{"formula": "BaPtZnIn", "sg": "R3m", "xc": "PBEsol", "C13 [GPa]": 36.13, "C33 [GPa]": 64.29, "C44 [GPa]": 13.31, "VRH Poisson's ratio": 0.354, "speed of sound (longitudinal, polycrystalline) [km s⁻¹]": 3.114, "transverse wave speed cT in a polycrystalline solid [km s⁻¹]": 1.480}
{"formula": "Sn5Te6", "sg": "C2/m", "case": "Se substituting for Te (site 1 of 3), 1 in 18", "xc": "HSE06", "remark": "doubtful: it includes the strain energy of another functional's geometry", "substitution energy E_sub [eV]": -0.19}
{"formula": "Hf2TiNi2", "sg": "Immm", "case": "(001) surface, 4.2 Å film", "xc": "HSE06", "work function Φ [eV]": 3.33}
{"formula": "ZrTi2Fe2Cu", "sg": "I4mm", "xc": "PBEsol", "N(E) within ~0.4 eV of EF [states/eV per atom]": 0.820, "mixing energy relative to Zr3Fe2Cu and Ti3Fe2Cu in the P4/mmm structure [meV/atom]": 33.95}